{"formula": "C5Ta2V2W", "sg": "R3m", "case": "neutral carbon vacancy (Vac_{C}) (site 3 of 5), 40-atom cell", "xc": "r²SCAN+rVV10", "remark": "doubtful: the cells may differ in a second way, such as a distortion that only some of them made, so their differences needn't come from the stated change", "density of states N(E) averaged over approximately E_F ± 0.4 eV [states/eV per atom]": 0.439}
{"formula": "HfI6Na2", "sg": "R-3", "xc": "rev-vdW-DF2", "remark": "doubtful", "electron effective mass [m0]": 1.52}
{"formula": "CaPt3Si", "sg": "I4mm", "case": "(100) surface, 6.0 Å film", "xc": "r2SCAN", "E_vac − E_F [eV]": 4.13}
{"formula": "Cs2InCrI6", "sg": "Fm-3m", "xc": "r²SCAN+rVV10", "remark": "not the ground state", "largest atomic spin magnetic moment [μB]": 3.233}
{"formula": "Cs3FH2", "sg": "I4/mmm", "xc": "HSEsol", "calculated minimum vertical band gap [eV]": 3.484}
{"formula": "Ba5Mg", "sg": "P4/mmm", "case": "(110)-oriented surface, 6.1 Å film", "xc": "HISS", "remark": "doubtful: it includes the strain energy of another functional's geometry", "surface energy [J/m2]": 0.29}
{"formula": "CdPb2S4Sn", "sg": "P4/mmm", "xc": "PBEsol", "formation energy per atom [eV atom⁻¹]": -0.48}
{"formula": "Sr3PdSn3Bi2", "sg": "P-62m", "case": "(10-10) surface, 14.1 Å film", "xc": "r²SCAN+SOC", "remark": "doubtful", "E_vac − E_F [eV]": 2.87}
{"formula": "Ru2Al3", "sg": "I4/mmm", "case": "Bi substituting for Al (next to 6 Al and 8 Ru), 1 in 15", "xc": "SevenNet-0 (machine-learned potential)", "ΔE_sub [eV]": 2.03}
{"formula": "S7SeVW3", "sg": "P3m1", "case": "antimony-on-selenium substitution (Sb_{Se}), 1 in 4", "xc": "PBEsol+DMFT", "largest persistent d-electron local moment in the paramagnet [μB]": 0.507, "maximum equal-time d-shell moment [μB]": 1.834}
{"formula": "CoLa2MnO6", "sg": "R-3", "case": "(11-20)-oriented surface, 10.9 Å film", "xc": "HSE06", "total magnetic moment per atom [μB/atom]": 0.60}
{"formula": "AuCuIn", "sg": "I4mm", "case": "zinc-on-copper substitution (Zn_{Cu}), 1 in 9", "xc": "MACE-MPA-0 (machine-learned potential)", "ΔE_sub [eV]": -0.10}